DFT results

With r²SCAN+rVV10, we obtain for orthorhombic TaHg2F6 (Cmmm) an unscreened Drude plasma energy of 3.40 eV, a lowest bare plasma energy over all polarisations of 0.27 eV, a lowest bulk plasmon energy of 3.32 eV, an interband threshold energy E_ib of 7.12 eV, a transparency bandwidth above the plasmon resonance of 3.80 eV and a solar absorptance α_s (opaque) of 64 %.

With r²SCAN+rVV10, we obtain for monoclinic CrN2Se2 (C2/m) a Cr 3d PDOS at E_F (states/eV/Cr atom) of 0.14, a N 2p PDOS at E_F (states/eV/N atom) of 0.00 and a Se 4p PDOS at E_F (states/eV/Se atom) of 0.13.

Calculations on trigonal TiNpAcO6 (P312) with r2SCAN yield an electron DOS effective mass of 7.6 m₀, an electron effective density of states (Nc) at 300 K of 5.3e+20 cm⁻³, an energy separation to the next conduction band of the same spin of 0.10 eV, a spin splitting between the conduction band edges of 0.56 eV, a hole effective mass m_p* of 14 m₀ and a hole density-of-states effective mass of 5.4 m₀.

With r²SCAN+rVV10, we obtain for monoclinic C14H9ClN2 (P21) a hull distance of 263 meV/atom, a cohesive energy per atom of 5.36 eV/atom and a D_calc of 1.53 g/cc.